Relaxed structures from a DFT study of Cr on Al's site in Al7BN8 (Cm)

They can include metastable forms and reference structures, such as a clean host or a free molecule. Learned potentials proposed many of the starting structures, and made any amorphous part.

A periodic cell (Al104B15CrN120, charge -2, atomic moments summing to 3.7 μB), relaxed in r2SCAN with forces of up to 0.11 eV/Å left:
240
Lattice="9.7746 -9.1373 5.2844 -9.7746 -9.1373 -5.2844 4.8652 -9.1373 -10.5552" pbc="T T T"
Al 0.059 -22.848 -13.138
Al 0.056 -19.783 -13.139
N -1.848 -19.707 -13.067
Al 0.016 -16.773 -13.149
Al -4.815 -16.739 -13.138
Al 0.035 -13.707 -13.143
N -1.831 -16.989 -12.821
N 0.813 -21.32 -12.293
N 0.66 -18.283 -12.268
N -4.246 -15.221 -12.259
Al -2.395 -15.248 -12.307
N 0.812 -15.233 -12.297
B -2.425 -18.257 -12.207
N 2.971 -21.308 -10.683
N 2.973 -15.227 -10.678
N -1.917 -12.163 -10.664
N 3.111 -24.333 -10.555
N -1.922 -18.317 -10.585
Al -0.028 -18.276 -10.56
Al -4.892 -15.223 -10.553
Al 0.098 -15.232 -10.551
Al -0.018 -12.181 -10.563
Al 0.118 -21.315 -10.537
N 3.128 -18.268 -10.536
N -1.772 -15.21 -10.532
N 3.13 -12.186 -10.541
Al 2.478 -16.78 -9.653
Al -2.397 -16.715 -9.651
Al -2.402 -13.728 -9.651
Al 2.483 -13.672 -9.655
Al 2.494 -10.689 -9.657
N 5.31 -25.913 -9.629
Al 2.492 -22.866 -9.646
N 5.472 -22.805 -9.636
N 0.61 -19.771 -9.633
Al 2.487 -19.761 -9.65
N 5.483 -19.813 -9.632
N 0.6 -16.774 -9.641
N -4.282 -16.723 -9.629
N 5.49 -16.721 -9.633
N -4.284 -13.719 -9.631
N 0.603 -13.682 -9.646
N 5.489 -13.729 -9.634
N 0.611 -10.687 -9.644
N 5.487 -10.633 -9.631
Al 4.958 -22.858 -7.857
Al 0.069 -19.809 -7.859
Al 4.951 -19.783 -7.852
Al 9.828 -19.814 -7.854
Al 4.952 -16.759 -7.855
Al 0.063 -16.736 -7.865
Al 9.836 -16.738 -7.856
Al -4.817 -13.682 -7.856
Al 0.065 -13.713 -7.868
Al 4.952 -13.69 -7.857
Al 4.964 -10.659 -7.852
Al 0.076 -10.642 -7.867
N 3.032 -22.961 -7.797
N 7.906 -22.654 -7.759
N 7.914 -19.9 -7.791
N 3.033 -19.668 -7.803
N 3.033 -16.874 -7.81
N -1.853 -16.618 -7.796
N 7.919 -16.622 -7.796
N -1.852 -13.823 -7.8
N 7.916 -13.837 -7.792
N 3.033 -13.577 -7.812
N -6.741 -10.778 -7.81
N 3.036 -10.78 -7.809
Al -4.827 -10.653 -7.849
N -1.839 -10.53 -7.805
N 3.02 -7.472 -7.766
N 0.659 -21.317 -6.99
Al 2.501 -21.318 -6.981
N 5.694 -21.309 -7.006
B 7.335 -21.316 -6.99
N 10.421 -21.325 -6.993
N 0.815 -18.271 -7.02
B 2.45 -18.274 -7.002
N 5.54 -18.268 -6.99
Al 7.383 -18.266 -6.973
N 10.579 -18.275 -7.021
N -4.067 -15.221 -7.015
B -2.435 -15.223 -7
N 0.653 -15.225 -7.003
Al 2.495 -15.225 -6.997
N 5.705 -15.226 -7.012
B 7.341 -15.225 -6.995
N 10.423 -15.225 -6.999
B -7.316 -12.162 -6.995
N -4.23 -12.17 -6.994
Al -2.389 -12.171 -6.988
N 0.82 -12.178 -7.027
B 2.454 -12.168 -7.012
N 5.538 -12.185 -6.989
Al 7.382 -12.184 -6.975
N -4.041 -9.13 -7.022
B -2.422 -9.131 -7.001
N 0.669 -9.137 -6.998
Al 2.511 -9.13 -6.978
N 5.688 -9.145 -6.981
N 2.977 -18.27 -5.412
N 12.732 -18.291 -5.421
N -1.91 -15.222 -5.402
N 7.879 -15.231 -5.396
N -6.796 -12.177 -5.4
N 2.979 -12.171 -5.424
N -1.877 -9.137 -5.408
N 2.978 -6.082 -5.384
N 3.132 -21.31 -5.253
Al 5.01 -21.31 -5.251
Al 0.125 -18.272 -5.26
Al 4.878 -18.267 -5.273
Al 9.917 -18.266 -5.252
Al -0.01 -15.224 -5.285
N 3.134 -15.225 -5.277
Al 5.012 -15.227 -5.255
Al 9.787 -15.231 -5.271
Al -4.901 -12.16 -5.277
N -1.747 -12.174 -5.265
Al 0.127 -12.173 -5.269
Al 4.88 -12.186 -5.275
N -6.593 -9.157 -5.284
Al -4.766 -9.13 -5.258
Al 0.011 -9.134 -5.283
Al 0.136 -6.086 -5.255
N 8.03 -18.265 -5.249
N 8.015 -12.193 -5.242
N 3.132 -9.136 -5.242
Al 5.012 -9.141 -5.24
N 0.612 -19.818 -4.363
Al 2.495 -19.818 -4.359
Al 7.378 -19.753 -4.358
Al -2.387 -16.782 -4.37
N 5.508 -16.773 -4.36
Al 7.388 -16.778 -4.358
N 0.608 -16.722 -4.372
Al 2.493 -16.715 -4.377
N 10.422 -16.723 -4.357
Al 12.341 -16.713 -4.362
N -4.274 -13.67 -4.364
Al -2.393 -13.661 -4.375
N 0.607 -13.722 -4.379
Al 2.489 -13.72 -4.407
N 5.507 -13.683 -4.358
Al 7.385 -13.684 -4.358
N -4.248 -10.685 -4.356
Al -2.382 -10.681 -4.371
Al -7.265 -10.564 -4.359
N 0.622 -10.633 -4.36
Al 2.502 -10.63 -4.359
N -4.219 -7.606 -4.363
Al -2.37 -7.586 -4.369
N 0.622 -7.636 -4.355
Al 2.503 -7.64 -4.359
N 0.621 -4.537 -4.354
Al 2.502 -4.527 -4.359
N 5.495 -19.761 -4.349
N 10.381 -13.723 -4.35
N 5.483 -10.698 -4.337
Al 7.368 -10.716 -4.329
Cr -7.173 -7.375 -4.218
Al 0.081 -16.752 -2.581
Al 9.87 -16.758 -2.582
Al 4.956 -16.737 -2.577
N 3.047 -16.627 -2.57
N 3.041 -13.771 -2.609
Al 0.072 -13.684 -2.593
Al 4.952 -13.722 -2.577
Al 9.846 -13.691 -2.572
Al 0.082 -10.666 -2.581
Al 4.952 -10.654 -2.562
Al 0.083 -7.596 -2.576
Al 4.961 -7.621 -2.571
Al 0.077 -4.573 -2.578
N -1.844 -16.874 -2.533
N 7.949 -16.871 -2.521
N -1.846 -13.567 -2.538
N 7.93 -13.582 -2.511
N -1.83 -10.779 -2.527
N 7.926 -10.797 -2.496
N 3.039 -10.525 -2.509
N 3.044 -7.731 -2.512
N -1.824 -7.487 -2.519
N -1.837 -4.694 -2.525
N 3.045 -4.438 -2.516
N 0.804 -15.208 -1.769
B 2.466 -15.162 -1.759
N 0.663 -18.266 -1.723
Al 2.51 -18.234 -1.671
Al -2.373 -15.22 -1.715
N 5.557 -15.231 -1.714
Al 7.39 -15.233 -1.694
N 10.595 -15.22 -1.726
B 12.227 -15.231 -1.708
B -2.424 -12.177 -1.724
N 0.663 -12.177 -1.72
Al 2.506 -12.187 -1.698
N 5.709 -12.188 -1.725
B 7.34 -12.188 -1.702
Al -2.378 -9.133 -1.71
N 0.831 -9.131 -1.733
B 2.46 -9.135 -1.713
N 5.546 -9.136 -1.708
Al 7.387 -9.136 -1.702
B -2.431 -6.093 -1.725
N 0.67 -6.084 -1.712
Al 2.509 -6.081 -1.698
Al -2.379 -3.047 -1.712
N 0.825 -3.039 -1.737
N 3 -15.066 -0.343
N 7.872 -12.19 -0.109
N 2.985 -9.13 -0.114
Al 0.012 -18.263 0.003
Al 4.838 -15.252 0.012
Al 0.147 -15.233 0.018
N 8.04 -15.227 0.029
Al 0.008 -12.181 0
N 3.129 -12.173 0.036
Al 4.999 -12.199 0.031
Al 9.769 -12.182 0.01
Al 0.137 -9.132 0.023
Al 4.884 -9.141 0.008
N 8.022 -9.138 0.024
Al 0.005 -6.086 0.002
N 3.142 -6.085 0.03
Al 5.019 -6.083 0.027
Al 0.148 -3.035 0.025
Al 2.503 -13.725 0.917
N 5.501 -13.739 0.925
Al 7.373 -13.748 0.919
Al 2.5 -10.694 0.921
N 5.503 -10.64 0.921
Al 7.383 -10.633 0.913
Al 2.505 -7.577 0.917
N 5.504 -7.637 0.919
Al 2.506 -4.585 0.915
Al 9.856 -10.638 2.706
N 7.934 -10.539 2.751
B 7.348 -9.14 3.561

A periodic cell (Al104B15CrN120, atomic moments summing to 2.6 μB), relaxed in r2SCAN with forces of up to 0.13 eV/Å left:
240
Lattice="9.7746 -9.1373 5.2844 -9.7746 -9.1373 -5.2844 4.8652 -9.1373 -10.5552" pbc="T T T"
Al 0.06 -22.856 -13.134
Al 0.057 -19.792 -13.129
N -1.854 -19.68 -13.063
Al 0.055 -16.777 -13.097
Al -4.808 -16.747 -13.125
Al 0.058 -13.697 -13.138
N -1.858 -16.944 -12.948
N 0.811 -21.323 -12.29
N 0.651 -18.288 -12.257
N -4.236 -15.228 -12.265
N 0.802 -15.229 -12.287
B -2.438 -18.281 -12.224
Al -2.4 -15.235 -12.231
N 2.971 -21.321 -10.678
N 2.965 -15.228 -10.677
N -1.915 -12.186 -10.682
N -1.918 -18.299 -10.627
Al -4.901 -15.228 -10.55
Al 4.866 -15.226 -10.552
Al -0.013 -12.181 -10.558
N 3.141 -24.367 -10.535
Al 0.122 -21.325 -10.531
Al -0.02 -18.286 -10.54
N 3.128 -18.275 -10.532
N -1.757 -15.23 -10.513
Al 0.119 -15.227 -10.525
N 3.127 -12.179 -10.535
N 5.513 -25.898 -9.622
Al 2.493 -22.879 -9.645
N 5.489 -22.814 -9.636
N 0.61 -19.78 -9.629
Al 2.489 -19.767 -9.643
N 5.488 -19.821 -9.636
N 0.603 -16.78 -9.635
Al 2.485 -16.785 -9.645
N -4.282 -16.725 -9.633
Al -2.4 -16.728 -9.63
N 5.488 -16.723 -9.634
N -4.281 -13.728 -9.635
Al -2.4 -13.736 -9.637
N 0.606 -13.676 -9.636
Al 2.487 -13.669 -9.645
N 5.487 -13.728 -9.635
N 0.61 -10.684 -9.639
Al 2.494 -10.686 -9.645
N 5.488 -10.627 -9.628
Al 4.954 -22.859 -7.856
Al 0.068 -19.813 -7.853
Al 4.951 -19.787 -7.857
Al 9.834 -19.809 -7.852
Al 4.951 -16.763 -7.856
Al 0.066 -16.74 -7.855
Al 9.837 -16.74 -7.851
Al -4.819 -13.689 -7.857
Al 0.067 -13.713 -7.858
Al 4.951 -13.693 -7.857
Al -4.82 -10.667 -7.865
Al 0.069 -10.645 -7.861
N 3.037 -22.969 -7.798
N 7.915 -22.737 -7.805
N 7.916 -19.927 -7.799
N 3.035 -19.674 -7.799
N 3.033 -16.877 -7.803
N -1.851 -16.625 -7.791
N 7.919 -16.627 -7.797
N -1.851 -13.825 -7.796
N 7.918 -13.832 -7.794
N 3.033 -13.577 -7.803
N -6.735 -10.777 -7.808
N 3.033 -10.78 -7.801
Al 4.952 -10.668 -7.847
N -1.849 -10.53 -7.802
N 3.04 -7.489 -7.797
N 0.657 -21.323 -6.989
Al 2.498 -21.321 -6.98
N 5.701 -21.322 -7.013
B 7.329 -21.324 -6.996
N 10.42 -21.322 -6.99
N 0.819 -18.276 -7.016
B 2.449 -18.275 -7
N 5.54 -18.276 -6.995
Al 7.381 -18.275 -6.98
N 10.589 -18.275 -7.008
N -4.066 -15.224 -7.015
B -2.435 -15.225 -6.995
N 0.654 -15.226 -6.998
Al 2.495 -15.227 -6.99
N 5.704 -15.229 -7.017
B 7.334 -15.229 -6.995
N 10.426 -15.23 -6.987
B -7.32 -12.174 -7
N -4.231 -12.175 -6.994
Al -2.389 -12.176 -6.982
N 0.818 -12.178 -7.019
B 2.449 -12.176 -7.002
N 5.538 -12.184 -6.991
Al 7.38 -12.187 -6.971
N -4.063 -9.131 -7.025
B -2.435 -9.131 -7.004
N 0.653 -9.135 -6.991
Al 2.497 -9.135 -6.978
N 5.698 -9.145 -6.988
N 2.977 -18.273 -5.404
N 12.757 -18.268 -5.393
N -1.909 -15.224 -5.399
N 7.866 -15.231 -5.397
N -6.792 -12.174 -5.399
N 2.975 -12.174 -5.408
N -1.923 -9.127 -5.397
N 2.975 -6.089 -5.394
N 3.132 -21.319 -5.253
Al 5.008 -21.32 -5.254
Al 0.127 -18.273 -5.258
Al 4.877 -18.274 -5.28
N 8.02 -18.276 -5.255
Al 9.898 -18.274 -5.252
Al -0.01 -15.225 -5.282
N 3.135 -15.223 -5.268
Al 5.012 -15.228 -5.261
Al 9.765 -15.23 -5.272
Al -4.893 -12.179 -5.277
N -1.753 -12.176 -5.257
Al 0.124 -12.176 -5.263
Al 4.876 -12.183 -5.277
N -6.612 -9.158 -5.285
Al -9.749 -9.125 -5.279
Al -4.742 -9.146 -5.268
Al -0.015 -9.131 -5.277
N 3.129 -9.132 -5.25
Al 0.12 -6.09 -5.255
N 8.02 -12.188 -5.244
Al 5.005 -9.14 -5.24
N 0.611 -19.821 -4.358
Al 2.493 -19.826 -4.367
N 5.497 -19.77 -4.359
Al 7.378 -19.765 -4.364
Al -2.389 -16.781 -4.368
N 5.501 -16.777 -4.364
Al 7.381 -16.784 -4.366
N 0.612 -16.723 -4.367
Al 2.493 -16.713 -4.381
N 10.387 -16.727 -4.353
Al 12.27 -16.717 -4.359
N -4.272 -13.676 -4.359
Al -2.391 -13.669 -4.369
N 0.609 -13.724 -4.371
Al 2.49 -13.727 -4.39
N 5.503 -13.681 -4.366
Al 7.381 -13.679 -4.363
N 10.385 -13.736 -4.35
N -4.268 -10.684 -4.354
Al -2.389 -10.691 -4.362
Al -7.274 -10.614 -4.351
N 0.606 -10.629 -4.359
Al 2.49 -10.623 -4.367
N -4.336 -7.577 -4.35
Al -2.417 -7.574 -4.363
N 0.606 -7.636 -4.356
Al 2.488 -7.643 -4.362
N 0.607 -4.542 -4.355
Al 2.49 -4.533 -4.362
N 5.489 -10.692 -4.347
Al 7.371 -10.708 -4.341
Cr -7.165 -7.59 -4.324
Al 0.077 -16.755 -2.587
Al 9.846 -16.762 -2.576
Al 4.956 -16.736 -2.59
N 3.042 -13.801 -2.567
Al 0.072 -13.686 -2.592
Al 4.957 -13.709 -2.594
Al 9.847 -13.695 -2.572
Al 0.076 -10.668 -2.579
Al 4.953 -10.646 -2.572
Al 0.067 -7.599 -2.579
Al 4.956 -7.621 -2.572
Al 0.072 -4.575 -2.576
N -1.84 -16.874 -2.526
N 7.928 -16.875 -2.52
N 3.045 -16.614 -2.548
N -1.843 -13.577 -2.526
N 7.929 -13.581 -2.516
N -1.84 -10.785 -2.521
N 7.925 -10.79 -2.505
N 3.037 -10.525 -2.522
N 3.038 -7.733 -2.519
N -1.857 -7.489 -2.525
N -1.848 -4.694 -2.522
N 3.038 -4.438 -2.517
N 0.821 -15.215 -1.761
B 2.461 -15.191 -1.76
N 0.666 -18.264 -1.718
Al 2.503 -18.251 -1.716
Al -2.372 -15.227 -1.705
N 5.551 -15.225 -1.731
Al 7.39 -15.227 -1.705
N 10.593 -15.23 -1.727
B 12.226 -15.228 -1.709
B -2.425 -12.185 -1.719
N 0.663 -12.18 -1.719
Al 2.503 -12.177 -1.716
N 5.71 -12.184 -1.733
B 7.341 -12.184 -1.71
Al -2.377 -9.142 -1.699
N 0.823 -9.132 -1.737
B 2.454 -9.13 -1.719
N 5.544 -9.135 -1.711
Al 7.386 -9.138 -1.695
B -2.432 -6.09 -1.717
N 0.657 -6.089 -1.714
Al 2.5 -6.087 -1.7
Al -2.378 -3.043 -1.705
N 0.824 -3.04 -1.735
N 2.983 -15.167 -0.24
N 7.865 -12.184 -0.112
N 2.984 -9.132 -0.12
Al 0.16 -15.224 0.007
Al 4.879 -15.207 -0.028
N 8.01 -15.231 0.029
Al 0.004 -12.18 -0.002
N 3.145 -12.172 0.013
Al 5.021 -12.177 0.023
Al 9.766 -12.182 0.009
Al 0.139 -9.134 0.023
Al 4.884 -9.133 0.005
N 8.024 -9.136 0.03
N 3.14 -6.087 0.025
Al 5.018 -6.088 0.027
Al 0.14 -3.038 0.025
Al 2.499 -13.66 0.894
N 5.497 -13.731 0.92
Al 7.38 -13.735 0.918
Al 2.502 -10.688 0.91
N 5.505 -10.63 0.925
Al 7.387 -10.625 0.919
Al 2.504 -7.578 0.915
N 5.504 -7.637 0.924
Al 2.503 -4.595 0.916
Al 9.852 -10.641 2.707
N 7.935 -10.533 2.763
B 7.356 -9.133 3.565

A periodic cell (Al104B15CrN120, charge +2, atomic moments summing to 0.9 μB), relaxed in r2SCAN with forces of up to 0.15 eV/Å left:
240
Lattice="9.7746 -9.1373 5.2844 -9.7746 -9.1373 -5.2844 4.8652 -9.1373 -10.5552" pbc="T T T"
N -1.721 -16.552 -13.256
Al 0.07 -22.863 -13.142
Al 0.069 -19.785 -13.116
Al -4.768 -16.761 -13.1
Al 0.084 -13.66 -13.123
N -1.885 -19.699 -13.012
N 0.805 -21.322 -12.293
N 0.632 -18.251 -12.287
N -4.213 -15.228 -12.275
N 0.846 -15.19 -12.285
Al -2.382 -15.106 -12.256
B -2.566 -18.677 -12.061
N 2.972 -21.328 -10.686
N -1.937 -18.349 -10.694
N 2.978 -15.223 -10.674
N -1.911 -12.167 -10.669
Al -0.01 -18.29 -10.568
Al -4.893 -15.226 -10.558
Al -0.011 -12.168 -10.556
N 3.19 -24.379 -10.548
Al 0.126 -21.34 -10.531
N 3.123 -18.281 -10.542
N -1.752 -15.239 -10.544
Al 0.13 -15.223 -10.538
N 3.138 -12.168 -10.533
Al 2.507 -22.888 -9.653
Al 2.487 -19.772 -9.652
N 0.591 -16.788 -9.656
Al 2.484 -16.788 -9.659
N -4.28 -16.735 -9.65
Al -2.409 -16.727 -9.662
Al 2.487 -13.663 -9.655
Al 2.483 -10.683 -9.651
N 5.604 -25.899 -9.627
N 5.509 -22.811 -9.639
N 0.601 -19.782 -9.647
N 5.495 -19.824 -9.644
N 5.492 -16.726 -9.644
N -4.271 -13.731 -9.645
Al -2.389 -13.733 -9.645
N 0.605 -13.672 -9.644
N 5.496 -13.723 -9.639
N 0.61 -10.672 -9.638
N 5.497 -10.619 -9.625
Al 4.952 -22.852 -7.857
Al 0.076 -19.818 -7.862
Al 4.955 -19.785 -7.864
Al 9.841 -19.793 -7.853
Al 4.95 -16.769 -7.87
Al 0.063 -16.747 -7.874
Al 9.84 -16.738 -7.857
Al -4.811 -13.688 -7.865
Al 0.066 -13.716 -7.869
Al 4.945 -13.711 -7.866
Al -4.81 -10.666 -7.869
Al 4.918 -10.717 -7.862
Al 0.065 -10.642 -7.865
N 3.047 -22.975 -7.804
N 7.937 -22.623 -7.754
N 7.922 -19.899 -7.801
N 3.035 -19.678 -7.812
N 3.03 -16.884 -7.819
N -1.854 -16.638 -7.823
N 7.923 -16.623 -7.803
N 7.928 -13.852 -7.806
N -1.851 -13.831 -7.806
N 3.03 -13.577 -7.812
N 3.027 -10.788 -7.806
N -6.728 -10.748 -7.795
N -1.854 -10.524 -7.803
N 3.088 -7.509 -7.809
N 0.664 -21.327 -6.999
Al 2.504 -21.323 -6.984
N 5.707 -21.313 -7.016
B 7.346 -21.281 -6.983
N 10.44 -21.292 -6.98
N 0.82 -18.28 -7.032
B 2.451 -18.285 -7.023
N 5.541 -18.273 -7.001
Al 7.381 -18.264 -6.984
N 10.6 -18.264 -7.008
N -4.066 -15.228 -7.028
B -2.439 -15.227 -7.013
N 0.652 -15.234 -7.016
Al 2.491 -15.234 -7.02
N 5.706 -15.237 -7.025
B 7.337 -15.249 -7.006
N 10.433 -15.23 -6.986
Al 7.373 -12.27 -6.954
B -7.316 -12.167 -7
N -4.23 -12.174 -6.999
Al -2.39 -12.178 -6.993
N 0.814 -12.18 -7.027
B 2.441 -12.184 -7.014
N 5.538 -12.205 -6.991
N 5.728 -9.214 -6.972
N -4.078 -9.124 -7.029
B -2.426 -9.133 -7.01
N 0.659 -9.134 -6.999
Al 2.495 -9.14 -6.988
N 2.984 -18.286 -5.424
N 12.771 -18.261 -5.39
N -1.912 -15.232 -5.416
N 7.863 -15.238 -5.401
N -6.788 -12.152 -5.391
N 2.978 -12.174 -5.418
N -1.906 -9.145 -5.409
N 2.986 -6.093 -5.401
N 3.142 -21.318 -5.257
Al 5.019 -21.316 -5.259
Al 0.123 -18.282 -5.279
Al 4.884 -18.278 -5.288
N 8.02 -18.269 -5.256
Al 9.896 -18.267 -5.255
Al -0.018 -15.232 -5.305
N 3.132 -15.228 -5.294
Al 5.012 -15.234 -5.275
Al 9.763 -15.235 -5.275
Al -4.888 -12.181 -5.284
N -1.763 -12.181 -5.263
Al 0.111 -12.176 -5.277
Al 4.873 -12.196 -5.274
Al -9.759 -9.145 -5.294
Al -4.686 -9.12 -5.259
Al -0.003 -9.141 -5.284
N 3.122 -9.142 -5.257
Al 0.148 -6.085 -5.263
N 8.017 -12.212 -5.239
Al 4.979 -9.155 -5.212
N -6.63 -9.071 -5.229
Al 2.485 -16.735 -4.456
N 0.622 -19.816 -4.362
Al 2.501 -19.828 -4.375
N 5.497 -19.767 -4.359
Al 7.378 -19.755 -4.363
Al -2.396 -16.783 -4.383
N 5.492 -16.775 -4.364
Al 7.377 -16.786 -4.369
N 0.612 -16.73 -4.386
N 10.398 -16.723 -4.352
Al 12.275 -16.715 -4.362
N -4.275 -13.678 -4.368
Al -2.398 -13.677 -4.385
N 0.603 -13.729 -4.388
Al 2.476 -13.725 -4.449
N 5.492 -13.694 -4.359
Al 7.377 -13.703 -4.353
N 10.399 -13.747 -4.354
N -4.298 -10.677 -4.35
Al -2.393 -10.695 -4.368
N 0.605 -10.64 -4.363
Al 2.481 -10.633 -4.369
N -4.193 -7.59 -4.375
Al -2.324 -7.58 -4.374
N 0.608 -7.641 -4.362
Al 2.489 -7.646 -4.368
N 0.625 -4.538 -4.359
Al 2.504 -4.53 -4.365
Al 7.371 -10.755 -4.31
N 5.494 -10.706 -4.345
Al -7.277 -10.626 -4.336
Cr -7.184 -7.568 -4.327
Al 0.052 -16.782 -2.621
Al 9.845 -16.761 -2.577
Al 4.971 -16.721 -2.593
N 3.018 -16.575 -2.582
N 3.012 -13.875 -2.577
Al 0.046 -13.665 -2.622
Al 4.964 -13.728 -2.585
Al 9.856 -13.704 -2.576
Al 0.071 -10.666 -2.584
Al 4.95 -10.658 -2.567
Al -4.694 -7.563 -2.603
Al 0.087 -7.598 -2.577
Al 4.959 -7.626 -2.579
Al 0.095 -4.572 -2.579
N -1.84 -16.873 -2.537
N 7.921 -16.873 -2.52
N -1.851 -13.582 -2.535
N 7.93 -13.59 -2.516
N -1.852 -10.785 -2.527
N 7.93 -10.799 -2.502
N 3.037 -10.554 -2.528
N 3.043 -7.741 -2.529
N -1.832 -7.482 -2.518
N -1.817 -4.679 -2.515
N 3.047 -4.424 -2.516
B 2.358 -15.223 -2.152
N 0.857 -15.225 -1.823
N 0.674 -18.255 -1.716
Al 2.5 -18.235 -1.728
Al -2.37 -15.232 -1.709
N 5.534 -15.225 -1.696
Al 7.391 -15.228 -1.695
N 10.615 -15.238 -1.736
B 12.243 -15.225 -1.713
B -2.428 -12.184 -1.723
N 0.655 -12.19 -1.726
Al 2.489 -12.195 -1.708
N 5.704 -12.196 -1.735
B 7.347 -12.194 -1.707
Al -2.375 -9.132 -1.709
N 0.828 -9.14 -1.742
B 2.455 -9.137 -1.72
N 5.545 -9.142 -1.721
Al 7.385 -9.141 -1.704
B -2.398 -6.065 -1.71
N 0.674 -6.085 -1.718
Al 2.512 -6.087 -1.708
Al -2.363 -3.029 -1.704
N 0.839 -3.029 -1.735
N 7.878 -12.179 -0.118
N 2.99 -9.136 -0.131
Al 0.205 -15.2 -0.021
Al 4.963 -15.214 0.05
N 8.044 -15.216 0.022
Al 0.004 -12.177 -0.005
N 3.152 -12.189 0.009
Al 5.034 -12.177 0.028
Al 9.779 -12.181 0.003
Al 0.138 -9.137 0.016
Al 4.888 -9.133 -0.002
N 8.025 -9.135 0.018
Al 0.012 -6.088 -0.002
N 3.145 -6.086 0.016
Al 5.02 -6.091 0.016
Al 0.145 -3.042 0.018
N 3.073 -15.218 0.173
N 5.537 -13.707 0.944
Al 7.418 -13.726 0.927
Al 2.512 -10.681 0.905
N 5.509 -10.626 0.922
Al 7.39 -10.623 0.913
Al 2.508 -7.58 0.906
N 5.503 -7.636 0.918
Al 2.509 -4.602 0.909
Al 2.515 -13.605 0.997
Al 9.86 -10.643 2.698
N 7.948 -10.52 2.759
B 7.358 -9.13 3.553

A periodic cell (Al41B6CrN48, charge +3), relaxed in HSE06 with forces of up to 0.14 eV/Å left:
96
Lattice="9.7657 0 0.0055 4.8829 -9.1373 0.0027 -0.0177 0 -10.5579" pbc="T T T"
Al 9.976 -9.115 -10.531
N 8.002 -9.013 -10.468
Al 9.85 -6.088 -10.504
N 12.968 -6.095 -10.54
N 8.016 -3.058 -10.543
Al 9.899 -3.048 -10.531
N 7.9 -6.15 -10.35
N 5.643 -7.617 -9.622
Cr 7.428 -7.559 -9.606
N 10.46 -7.586 -9.64
Al 12.322 -7.585 -9.644
Al 2.52 -4.604 -9.639
N 10.397 -4.582 -9.615
N 5.508 -4.533 -9.64
Al 7.363 -1.552 -9.649
Al 2.467 -1.492 -9.594
N 5.458 -1.537 -9.632
N 10.369 -1.485 -9.617
Al 7.367 -4.446 -9.545
N 8 -7.468 -8.048
Al 9.968 -7.579 -7.878
Al 4.952 -4.585 -7.855
Al 9.788 -1.583 -7.851
Al 4.998 -7.64 -7.79
N 12.861 -7.523 -7.806
N 3.049 -4.728 -7.79
Al 9.852 -4.55 -7.839
N 7.93 -4.356 -7.761
N 7.889 -1.653 -7.8
Al 4.957 -1.514 -7.839
N 3.003 -1.428 -7.734
N 10.398 -9.115 -7.003
N 5.562 -6.102 -7
N 10.626 -6.076 -7.008
B 12.246 -6.069 -6.974
Al 7.378 -5.963 -6.994
N 10.426 -3.054 -6.971
N 5.697 -3.045 -7.015
B 7.335 -3.017 -6.985
N 0.844 -0.087 -6.977
Al 7.373 -0.008 -6.985
Al 2.49 -3.128 -6.944
B 2.313 -0.429 -6.783
N 12.736 -6.102 -5.405
N 7.852 -3.034 -5.404
N 2.947 -0.088 -5.431
Al 4.863 -6.1 -5.284
N 8.017 -6.118 -5.303
Al 9.899 -6.102 -5.263
Al 5 -3.054 -5.258
Al 9.751 -3.055 -5.258
Al 4.874 -0.023 -5.285
N 7.986 -0.015 -5.257
N 3.123 -3.07 -5.228
Al 0.077 -0.037 -5.222
Al 7.343 -7.621 -4.469
N 10.348 -7.655 -4.365
Al 12.235 -7.658 -4.378
N 5.478 -7.612 -4.383
Al 2.476 -4.558 -4.354
N 5.49 -4.606 -4.375
Al 7.365 -4.595 -4.438
N 5.474 -1.507 -4.355
Al 7.354 -1.499 -4.356
N 10.36 -4.562 -4.347
Al 2.477 -1.617 -4.3
N 10.368 -1.565 -4.325
Al 4.916 -7.652 -2.615
Al 9.842 -7.592 -2.591
N 7.885 -7.444 -2.593
N 7.887 -4.756 -2.568
Al 9.842 -4.592 -2.575
Al 4.923 -4.525 -2.613
Al 4.957 -1.53 -2.574
Al 9.822 -1.522 -2.558
N 12.779 -7.754 -2.523
N 3.017 -4.432 -2.502
N 3.034 -1.627 -2.465
N 7.905 -1.396 -2.508
B 7.221 -6.096 -2.194
N 5.74 -6.097 -1.827
N 5.544 -9.124 -1.711
Al 7.366 -9.094 -1.726
N 10.58 -9.128 -1.738
N 10.408 -6.096 -1.686
Al 12.268 -6.098 -1.692
N 5.536 -3.051 -1.719
Al 7.366 -3.061 -1.706
N 10.584 -3.05 -1.724
B 2.443 -3.044 -1.698
B 7.344 -0.001 -1.741
N 2.977 -3.014 -0.1
N 7.89 -0.001 -0.124
Al 5.09 -6.041 -0.038
Al 4.878 -3.034 -0.007
Al 9.773 -0.034 -0.014
